First-principles data

| Formula | Case | Theory | Remark | Zr–O(ligand carboxyl) bond distance (mean) [angstrom] | Mean Zr–N_amine distance [angstrom] | Mean bond length ⟨Zr–O<sub>w</sub>⟩ [angstrom] | Number of solute–H···OH₂ hydrogen bonds to the outer waters | Number of solute–outer water hydrogen bonds with the solute as acceptor |
|---|---|---|---|---|---|---|---|---|
| [Zr(C<sub>10</sub>H<sub>14</sub>N<sub>2</sub>O<sub>8</sub>)(H<sub>2</sub>O)<sub>2</sub>]²⁺(aq) | dodecahedral, singlet, ligand bound by 2 amine N and 4 carboxyl O, protonated at carboxyl O ×2; ligand, in any protonation state: ethylenediaminetetraacetate | B3LYP-D4/C-PCM with 12 explicit outer waters | a species often fell apart among outer waters | 2.152 | 2.500 | 2.235 | 6 | 2 |